We ran r²SCAN+rVV10 on In2AlPSb2 (Imm2) and found that its mean electron effective mass is 0.07 m_e.

We ran PBEsol on Fe2Co3Pt3 (P4mm) (+0.5% uniaxial strain parallel to [100]) and found that its lattice constant c is 7.169 Å, its density is 14.45 g/cm³, its mean distance to the nearest neighbour is 2.511 Å, its shortest distance from Fe to its first shell of neighbours is 2.446 Å, its longest distance from Fe to its first shell of neighbours is 2.790 Å and its mean transverse strain is -0.189 %.

We ran PBE on Sr3NbTi2O9 (P4/mmm) (-4.5% biaxial strain parallel to (001), zero out-of-plane strain) and found that its mean distance to the nearest neighbour is 2.073 Å, its shortest distance from Nb to its first shell of neighbours is 1.904 Å and its longest distance from Nb to its first shell of neighbours is 2.010 Å.

We ran PBEsol on chalcopyrite MgSiAs2 (I-42d) and found that its elastic constant C13 is 53.21 GPa, its elastic constant C33 is 68.07 GPa, its elastic constant C44 is 40.99 GPa, its Poisson's ratio (Hill average) is 0.311, its longitudinal speed of sound in a polycrystal is 5.241 km/s and its transverse speed of sound in a polycrystal is 2.744 km/s.